2L HfSe2 with antiparallel AbC-AcB stacking order, 4 GPa out-of-plane compression, bottom-to-top site notation, anions capitalized; HSE06 on r2SCAN+rVV10 geometries (remark: not checked against measurements); interlayer electrostatic potential difference (top minus bottom, averaged over each layer's atoms) 57.4 mV
amorphous SiO2 with 4.1 OH per nm², reaction O-H* + Ru(C6H6)(chd) → O-Ru(C6H6)(chd·H)* (Ru(C6H6)(chd) = (benzene)(1,3-cyclohexadiene)ruthenium), 1.45 nm² cell, gas at 10 Pa; transition-state theory on r2SCAN+rVV10 (remark: this method missed its lab check on sticking probabilities; a lower path may exist; one patch of a glass that a learned potential made; the product can fall back, so it assumes a further step that takes 1 s; the slab has a lower form); log10 of the net turnover frequency in s⁻¹ at 150 °C, neglecting competing reactions 0.0; log10 of the net turnover frequency in s⁻¹ at 250 °C, neglecting competing reactions -3.0; log10 of the net turnover frequency in s⁻¹ at 350 °C, neglecting competing reactions -4.9; log10 of the net turnover frequency in s⁻¹ at 450 °C, neglecting competing reactions -6.3